Simulation summary

Ru(0001), with a quarter layer of O in hcp hollows (2×2), surface Ru atom (bonded to 9 Ru, and to Br of the adsorbate; 1.2 Å below the adsorbate-free surface's top heavy atom; one of 2 alike) beside reacted TiBr4 (split into Br3Ti (on O and Ru) and Br (on Ru)), coverage 0.99 per nm² by RPBE ΔSCF on r²SCAN+rVV10 geometries (remark: its lab check passed, but had no case like this; other products may be lower) -> Ru 3d5/2 core-level binding energy relative to E_F (calibrated against one experimental peak) 279.60 eV, ruthenium 3d5/2 core-electron binding energy shift (ΔCEBE) from the same level in the substrate -0.40 eV
Si0.5Ge0.5(100)-(2×1):Cl with one Cl per dimer atom, Ru atom (bonded to 4 O) of intact adsorbed RuO4, surface coverage 0.82 nm⁻² by r²SCAN ΔSCF on r²SCAN+rVV10 geometries (remark: its lab check passed, but had no case like this; one random arrangement of the alloy; its calibration, in a metal, may not carry over; at best metastable, as a reacted form is lower; a bond of the surface opens; less sure, as electrons probably drifted into a level that the hole pulls down; functionals disagree widely; less sure for a transition metal in a compound) -> Ru 3d5/2 BE (vs. E_vac of the adsorbate-free surface, one-point calibration to experiment) 289.79 eV
bare Cu(100), Ru atom (bonded to H and 6 C, and to 4 Cu of the surface) of intact adsorbed Ru(EtCp)2, coverage 0.99 per nm² by PBEsol ΔSCF on r²SCAN+rVV10 geometries (remark: its lab check passed, but had no case like this; partly dissociated, with a bond stretched by over 18%; its calibration, in a metal, may not carry over; less sure for a transition metal in a compound) -> Ru 3d5/2 core-level binding energy relative to E_F (calibrated against one experimental peak) 279.60 eV